Computed values

r2SCAN gives S incorporated on the N sublattice in NbZrN₂ (P6̄m2) (sublattice concentration 1/18) a density of states within about 0.4 eV of the Fermi energy of 0.377 states/eV per atom.
PBE gives Pd₅Ca (P6/mmm) a density of states within about 0.4 eV of the Fermi energy of 0.809 states/eV per atom.
r2SCAN predicts that a neutral Nb-on-vanadium antisite in VNbN₂ (Pmm2) (cell size N_atoms = 32) has a density of states within about 0.4 eV of the Fermi energy of 0.140 states/eV per atom.
PBEsol gives Nb₄As₃P (Cm) a density of states within about 0.4 eV of the Fermi energy of 0.262 states/eV per atom.